Simulation summary

crystal  symmetry  case  method  hole mass (harmonic mean over directions) [m_e]
Ba2SrTi3O9  Amm2, #38  ε_biax = -4.5% in the (010) plane  DFT (r2SCAN)  1.163